Simulation summary

In$_2$NCl, two-dimensional (2D) nanosheet
functional: HSE06@PBE
calculated band gap: 1.70 eV

Cs$_2$SnBrClI$_4$ (space group I4mm), +3% biaxial strain parallel to (001)
functional: HSE03
calculated band gap: 1.37 eV

double perovskite Cs$_2$AgInF$_6$, uniaxial strain ∥ [001]: +1.5%
functional: HSE06@PBE
calculated band gap: 4.00 eV

Cd2SSe (space group R3m)
functional: r²SCAN
calculated band gap: 1.18 eV

ordered Sn$_{0.25}$Si$_{0.25}$Ge$_{0.5}$ (space group Pmm2), -2% biaxial strain parallel to (010)
functional: r²SCAN
calculated band gap: 0.00 eV

AuPtCd2Pb2 (space group F222)
functional: GGA-PBE
calculated band gap: 0.00 eV

In$_5$GaP$_6$ (space group Pm), uniaxial strain ∥ [010]: -3%
functional: HSE06@PBE
calculated band gap: 1.42 eV

Cd$_2$Sb$_2$Te$_5$ (space group P-3m1), uniaxial strain ∥ [11-20]: +1.5%
functional: PBE+D4
calculated band gap: 0.00 eV

CrSbO$_4$ (chromium antimonate) (space group Cmcm)
functional: HSE
remark: not the ground state
calculated band gap: 2.65 eV

PbZnTe2 (space group P3m1)
functional: HSE06@PBE
calculated band gap: 0.53 eV

InGa$_3$SeS$_3$ (space group P3m1), +1.6% biaxial strain parallel to (0001)
functional: PBE+D3(BJ)
calculated band gap: 0.79 eV

Na2LiAlH6 (space group Fm-3m)
functional: GW (G₀W₀@PBE)
calculated band gap: 4.93 eV

Co$_5$Pt$_3$Pd$_2$ (space group P2/m), ferromagnetic
functional: GGA-PBEsol
calculated band gap: 0.00 eV

In6Te2Se3S (space group Cm)
functional: HSE06@PBE
calculated band gap: 1.01 eV

C$_5$Si (space group P3m1)
functional: GGA-PBE
calculated band gap: 1.15 eV

MnZrO3 (space group R-3)
functional: HSE
calculated band gap: 4.50 eV